DFT results

The reaction O-H* + InMe3 → O-InMe2* + CH4 (InMe3 = trimethylindium) at a full inhibitor layer of (dimethylamino)trimethylsilane (bound by SiMe3(NMe2) + H* → SiC3H9* + C2H7N; 2.7 per nm²), less one molecule per cell, on amorphous Al2O3 with 7.2×10¹⁴ OH/cm² (1.11 nm² surface unit cell, gas-phase pressure of 10 Pa) was studied in transition-state theory on r2SCAN+rVV10 (remark: not checked against measurements; one patch of a glass that a learned potential made; the slab has a lower form; with estimated vibrations), where its log10 of the desorption rate constant of the gaseous product in s⁻¹ at 250 °C equals 12.1 and its log10 of the reaction probability per surface collision at 250 °C equals -2.0.